We ran r2SCANh on ordered ZnTe₀.₇₅S₀.₂₅ (space group Pmc2₁) and found that its theoretical minimum direct band gap is 2.37 eV, its theoretical Eg (with SOC) is 2.15 eV, its crystallographic density Dx is 5.39 g/cm^3 and its energy relative to competing phases is 36 meV/atom.

We ran HSE on Ca₃YGe₂SbTeO₁₄ (space group Pmna) and found that its net spin moment is 0.00 Bohr magnetons per atom.

We ran r2SCAN+rVV10 on Ag2Te3 (space group R-3m) and found that its theoretical E_gap is 0.00 eV.

We ran HSE on AlTe (aluminium monotelluride) (space group R3m) and found that its theoretical E_gap is 1.46 eV.

When GeSi₄O₂S₄ (space group I-4m2) (carriers: both) is calculated with PBEsol, with HSE06's band energies, the hole transport lifetime τtr is 14 fs, the magnitude of the Seebeck coefficient at a hole concentration of 10¹⁸ cm⁻³ in that model is 500 μV K⁻¹, the acoustic-phonon contribution to the hole resistivity, to the nearest 5% is 0.00 %, the hole DOS effective mass from the HSE06 band structure is 1.52 mₑ and the ambipolar carrier mobility is 39 cm² V⁻¹ s⁻¹.

When Ba₂V₂O₅ (space group P4/mmm) is calculated with r²SCAN, the net spin moment is 0.00 Bohr magnetons per atom.

When DyFeSi₃ (space group I4mm) (double counting: fixed, bands: r2scan, kelvin: 600, wavelength: 5000) is calculated with r2SCAN+DMFT at 600 K with a fixed double counting (remark: 4f levels left out), the theoretical paramagnetic-state gap in the dynamical mean-field theory calculation of optical properties is 0.0 eV, the 5000 nm optical reflectivity within DMFT is 90 %, the α(5000 nm) from DMFT is 30.3 per μm, the ratio of DMFT to DFT optical spectral weight up to 0.5 eV is 91 %, the solar absorptance αs of a planar surface (DMFT) is 44 % and the T_vis of a 10 nm metal film from DMFT is 19 %.

We ran r²SCAN on RbNb3Se3 (space group P21/m) (wavelength: 633, thickness: 10) and found that its lowest plasma energy Ep over electric-field directions is 0.45 eV, its ωp,mid/ωp,max (principal values) is 0.18, its photon-energy span of the optically clear window above the lowest-lying plasmon mode is 0.00 eV, its reflectance R at λ = 633 nm is 28 %, its plasmonic quality factor −ε1/ε2 at 633 nm is 0.00 and its lightness L* is 66.